First-principles data

formula; symmetry; method; result; measured
RbMnPuCl6; P-31c; r²SCAN+U+rVV10 shifted to the HSE06 gap; "index of refraction at 589 nm for light polarized perpendicular to the c-axis 1.65; n (E ∥ c, λ = 589 nm) 1.62"; -
RhH2F6; C2/c; r²SCAN+rVV10 shifted to the HSE06 gap; "refractive index at 589 nm in a direction 36° from the a axis 1.62; b-axis refractive index at 589 nm 1.79; principal index of refraction at λ = 589 nm with vibration direction 29° from c 1.86"; -
Ca2AgTaO6; P2_1/m, #11; r²SCAN shifted to the HSE06 gap; "principal index of refraction at λ = 589 nm with vibration direction 23° from c 2.48; b-axis refractive index at 589 nm 3.15; refractive index at 589 nm in a direction 35° from the a axis 4.14"; -
Ac2SeS2; P-3m1, #164; r²SCAN+rVV10 shifted to the HSE06 gap; "index of refraction at 589 nm for light polarized perpendicular to the c-axis 2.52; n (E ∥ c, λ = 589 nm) 2.49"; -
C2H7N; P2_1/c, #14; r²SCAN+rVV10 shifted to the HSE06 gap; "principal index of refraction at λ = 589 nm with vibration direction 10° from c 1.56; b-axis refractive index at 589 nm 1.57; refractive index at 589 nm in a direction 14° from the a axis 1.58"; -
CeZr7O16; P1, #1; r²SCAN shifted to the HSE06 gap; "refractive index at 589 nm in a direction 59° from the a axis 2.11; index of refraction at 34° to the b-axis for a wavelength of 589 nm 2.17; refractive index at 589 nm in a direction 33° from the a axis 2.19"; -
Rb3LiCr2O8; P-3m1; r²SCAN shifted to the HSE06 gap; "index of refraction at 589 nm for light polarized perpendicular to the c-axis 1.92; n (E ∥ c, λ = 589 nm) 1.95"; -
C11H15N3O3; P-1, #2; r²SCAN+rVV10 shifted to the HSE06 gap; "refractive index at 589 nm in a direction 19° from the a axis 1.53; index of refraction at 34° to the b-axis for a wavelength of 589 nm 1.75; principal index of refraction at λ = 589 nm with vibration direction 25° from c 1.97"; -
FrCuPaS3; Cmcm; r²SCAN+rVV10 shifted to the HSE06 gap; "n (E ∥ a, λ = 589 nm) 2.49; b-axis refractive index at 589 nm 2.20; n (E ∥ c, λ = 589 nm) 2.51"; -
MnTl2SnPo4; I-42m; r²SCAN+rVV10 shifted to the HSE06 gap; "index of refraction at 589 nm for light polarized perpendicular to the c-axis 4.08; n (E ∥ c, λ = 589 nm) 4.16"; -
C4H10N10O8P2Zn3; C2/c, #15; r²SCAN+rVV10 shifted to the HSE06 gap; "refractive index at 589 nm in a direction 49° from the a axis 1.66; b-axis refractive index at 589 nm 1.71; principal index of refraction at λ = 589 nm with vibration direction 25° from c 1.77"; -
V2O5 (vanadia); Cc, #9; r²SCAN shifted to the HSE06 gap; "refractive index at 589 nm in a direction 56° from the a axis 2.33; b-axis refractive index at 589 nm 2.38; principal index of refraction at λ = 589 nm with vibration direction 30° from c 2.49"; V2O5 (Pmmn): refractive index = 2.42
C10H10Cu2O12; P21/c; r²SCAN+rVV10 shifted to the HSE06 gap; "principal index of refraction at λ = 589 nm with vibration direction 29° from c 1.62; refractive index at 589 nm in a direction 54° from the a axis 1.74; b-axis refractive index at 589 nm 1.80"; -
RbSrNpCl6; P-31c, #163; r²SCAN+rVV10 shifted to the HSE06 gap; "index of refraction at 589 nm for light polarized perpendicular to the c-axis 1.63; n (E ∥ c, λ = 589 nm) 1.60"; -
CaZnSbF; P4/nmm, #129; r²SCAN shifted to the HSE06 gap; "index of refraction at 589 nm for light polarized perpendicular to the c-axis 3.59; n (E ∥ c, λ = 589 nm) 3.17"; -
C13H10N4O4; P-1, #2; r²SCAN+rVV10 shifted to the HSE06 gap; "principal index of refraction at λ = 589 nm with vibration direction 51° from c 1.63; index of refraction at 18° to the b-axis for a wavelength of 589 nm 2.03; refractive index at 589 nm in a direction 39° from the a axis 2.91"; -
PbC2O4·2H2O; Pnma, #62; r²SCAN+rVV10 shifted to the HSE06 gap; "n (E ∥ a, λ = 589 nm) 1.78; b-axis refractive index at 589 nm 1.76; n (E ∥ c, λ = 589 nm) 1.79"; -
In2PaVO8; Cmmm, #65; r²SCAN shifted to the HSE06 gap; "n (E ∥ a, λ = 589 nm) 2.53; b-axis refractive index at 589 nm 2.24; n (E ∥ c, λ = 589 nm) 2.59"; -
Tl2CrS3; C2/c, #15; r²SCAN+rVV10 shifted to the HSE06 gap; "refractive index at 589 nm in a direction 30° from the a axis 2.99; principal index of refraction at λ = 589 nm with vibration direction 22° from c 3.44; refractive index at 589 nm nearly normal to the ac plane 3.55"; -
CsTl2LaCl6; R3, #146; r²SCAN shifted to the HSE06 gap with spin–orbit coupling; "index of refraction at 589 nm for light polarized perpendicular to the c-axis 1.82; n (E ∥ c, λ = 589 nm) 1.79"; -
C26H24Cl2N8NiO10S2; P-1; r²SCAN+rVV10 shifted to the HSE06 gap; "principal index of refraction at λ = 589 nm with vibration direction 46° from c 1.54; index of refraction at 51° to the b-axis for a wavelength of 589 nm 1.88; principal index of refraction at λ = 589 nm with vibration direction 47° from c 2.08"; -
Ag3Sc3ZrS8; R-3m, #166; r²SCAN shifted to the HSE06 gap; "index of refraction at 589 nm for light polarized perpendicular to the c-axis 3.04; n (E ∥ c, λ = 589 nm) 2.84"; -
YBS3O12; C2/c, #15; r²SCAN shifted to the HSE06 gap; "b-axis refractive index at 589 nm 1.61; refractive index at 589 nm in a direction 4° from the a axis 1.61; refractive index (589 nm, nearly ⊥ ab plane) 1.63"; -
SrRhPuO6; P-31c, #163; r²SCAN shifted to the HSE06 gap; "index of refraction at 589 nm for light polarized perpendicular to the c-axis 2.91; n (E ∥ c, λ = 589 nm) 2.30"; -
KZn2(HPO4)(PO4); P-1, #2; r²SCAN shifted to the HSE06 gap; "principal index of refraction at λ = 589 nm with vibration direction 38° from c 1.53; refractive index at 589 nm in a direction 29° from the a axis 1.54; index of refraction at 40° to the b-axis for a wavelength of 589 nm 1.55"; -
CaAg2GeF8; P2/m, #10; r²SCAN shifted to the HSE06 gap; "refractive index at 589 nm in a direction 36° from the a axis 1.52; principal index of refraction at λ = 589 nm with vibration direction 39° from c 1.54; b-axis refractive index at 589 nm 1.54"; -
BiSCl (bismuth sulfide chloride); Pnma, #62; r²SCAN+rVV10 shifted to the HSE06 gap; "n (E ∥ a, λ = 589 nm) 2.95; b-axis refractive index at 589 nm 2.89; n (E ∥ c, λ = 589 nm) 2.80"; -
Cu(O2)F3; P2/m, #10; r²SCAN+rVV10 shifted to the HSE06 gap; "refractive index (589 nm, nearly ⊥ ab plane) 0.00; b-axis refractive index at 589 nm 1.14; refractive index at 589 nm in a direction 9° from the a axis 2.83"; -
AgBrF3; P1, #1; r²SCAN+rVV10 shifted to the HSE06 gap; "index of refraction at 35° to the b-axis for a wavelength of 589 nm 2.64; refractive index at 589 nm in a direction 43° from the a axis 1.76; principal index of refraction at λ = 589 nm with vibration direction 5° from c 2.70"; -
ZnScInS4; Imma, #74; r²SCAN shifted to the HSE06 gap; "n (E ∥ a, λ = 589 nm) 2.71; b-axis refractive index at 589 nm 2.68; n (E ∥ c, λ = 589 nm) 2.67"; -
CeYH2Br4; P-6m2, #187; r²SCAN+rVV10 shifted to the HSE06 gap; "index of refraction at 589 nm for light polarized perpendicular to the c-axis 1.96; n (E ∥ c, λ = 589 nm) 1.88"; -
CuMgP2O7; P-1, #2; r²SCAN shifted to the HSE06 gap; "refractive index (589 nm, nearly ⊥ ab plane) 1.60; index of refraction at 25° to the b-axis for a wavelength of 589 nm 1.69; refractive index at 589 nm in a direction 16° from the a axis 1.70"; -